Calculated properties

When LuHBrI (P63mc) is calculated with PET-MAD-S 1.6+D3(BJ) (machine-learned potential), the bulk modulus B is 32 GPa.
When NaCsSeO4 (I-4) is calculated with SevenNet-0 (machine-learned potential), the volume is 24 Å^3/atom.
When Cs4OBrI (I4mm) is calculated with MACE-MPA-0 (machine-learned potential), the lowest ω_opt(Γ) (< 0 if imaginary) is 13.75 cm-1.
When CdZn3Se2STe (Cm) is calculated with PET-MAD-S 1.6 (machine-learned potential) (remark: without LO-TO splitting), the highest phonon wavenumber at q = 0 (without LO–TO splitting) is 270 cm-1.
We ran HSE06 on BaY2ZnSe5 (I4/mcm) and found that its volume is 25 Å^3/atom.
When W4GeSi7 (P4mm) is calculated with HSE06, the volume is 14 Å^3/atom.
We ran DD-PBE0 on BeZn3S2Se2 (Amm2) and found that its calculated minimum vertical band gap is 3.307 eV.
We ran MACE-MPA-0 (machine-learned potential) on NaGaSiO4 (I-4) and found that its volume is 14 Å^3/atom.